{"formula": "LuSbO4", "sg": "#13", "xc": "r²SCAN", "formation enthalpy [eV/atom]": -2.6}
{"formula": "BaNdV2O6", "sg": "Fm-3m", "xc": "PBE", "ρ_calc [g/cm3]": 6.63, "E_hull (compound itself excluded from the hull) [meV/atom]": 84, "total density of states (TDOS) at E_F [per eV per atom]": 0.38}
{"formula": "Hf6Ni8Ir8Si7", "sg": "#225", "xc": "r²SCAN", "cell volume per atom [Å3/atom]": 14}
{"formula": "Li2ZnB2O5", "sg": "#1", "xc": "r²SCAN", "ρ_calc [g/cm3]": 3.10, "E_hull (compound itself excluded from the hull) [meV/atom]": 18, "energy of cohesion [eV/atom]": 5.48}
{"formula": "Cu2GaS2Br", "sg": "#119", "case": "gap: HSE06, wavelength: 589, thickness: 500", "xc": "an independent-particle absorption spectrum with spin-orbit coupling (PBE, with HSE06's shift)", "calculated absorption onset offset E_onset − E_g including SOC [eV]": 0.01, "difference in optical absorption threshold between polarizations including spin-orbit interaction [eV]": 0.28, "absorption coefficient at 589 nm with SOC [per μm]": 3.97, "solar cell efficiency limit η_max at 500 nm absorber thickness including spin-orbit interaction [%]": 28.7, "refractive index at 589 nm including spin-orbit coupling": 2.79, "birefringence Δn at 589 nm including spin-orbit coupling": 0.375}
{"formula": "NbOs2Ir", "sg": "#166", "case": "spin-unpolarized", "xc": "r²SCAN", "cell volume per atom [Å3/atom]": 15}
{"formula": "Rb2LuInBr6", "sg": "Pc", "xc": "r²SCAN", "clamped-ion permittivity ε_∞ computed with the r2SCAN functional": 3.26}
{"formula": "Ba2NiF6", "sg": "I4/mmm", "xc": "r²SCAN+U", "shear elastic modulus [GPa]": 34, "Young modulus [GPa]": 88}
{"formula": "Be28Al3C14N3", "sg": "#44", "case": "compare: mixture", "xc": "LDA", "DFT-LDA atomic volume [Å3/atom]": 6.99, "LDA formation energy [eV/atom]": -0.443}
{"formula": "NaCeSe2", "sg": "#166", "xc": "r²SCAN", "ρ_calc [g/cm3]": 4.77, "E_hull (compound itself excluded from the hull) [meV/atom]": -83, "energy of cohesion [eV/atom]": 4.50}
{"formula": "Be2I3Cl", "sg": "#5", "xc": "HSE06", "calculated direct gap E_g^dir [eV]": 5.17}
{"formula": "LiSiN", "sg": "P63mc", "xc": "AFQMC on cohesion (with the RPA's size correction)", "cohesive energy from auxiliary-field quantum Monte Carlo [eV/atom]": 4.40, "correlation fraction of the cohesive energy (E_coh^corr/E_coh) [%]": 43}